According to HSE06+D3, Ga2TeS (P-3m1) (P-3m1 ordered phase, 17% dissimilar pairs) has a relative energy taking the P-3m1 atomic ordering with 0% unlike-species pairs as zero of -0.232 meV/atom.